SrCa2LaRu (space group No. 123) / MS-B86bl / DOS within ~0.2 eV of E_F 0.889 states/eV per atom
ScRh2NiB (space group No. 123), (110) biaxial strain, ε = -1.5% / PBEsol / DOS within ~0.2 eV of E_F 0.060 states/eV per atom / E_strained − E_unstrained 6.448 meV per atom / direction-averaged in-plane stress σ_ip (positive for tension) -5.440 GPa
La2PtGe3 (space group No. 44) / HSE06 / DOS within ~0.2 eV of E_F 0.373 states/eV per atom
MgSc2N (space group No. 166) / vdW-DF / DOS within ~0.2 eV of E_F 0.727 states/eV per atom / ⟨v_F⟩ 2.437 10⁵ m/s
PtIrSi (space group No. 129) / HISS+SOC / DOS within ~0.2 eV of E_F 0.289 states/eV per atom
Sr2MgAlIn2 (space group No. 8), [010] axis strained by +2.25%, remaining dimensions unchanged / PBEsol / DOS within ~0.2 eV of E_F 0.432 states/eV per atom / E_strained − E_unstrained 3.413 meV per atom / axial stress under uniaxial loading (tensile positive) 1.670 GPa
Sn2InN (space group No. 166) / PBEsol / DOS within ~0.2 eV of E_F 0.320 states/eV per atom / ⟨v_F⟩ 10.35 10⁵ m/s / G_H 18.34 GPa / VRH-averaged elastic modulus E 49.94 GPa / elastic constant C11 119.3 GPa / elastic constant C12 53.16 GPa
γ-FeSi2, (001) biaxial strain, ε = +1.2% / GW (G0W0 from PBEsol) / DOS within ~0.2 eV of E_F 0.909 states/eV per atom / ⟨v_F⟩ 3.992 10⁵ m/s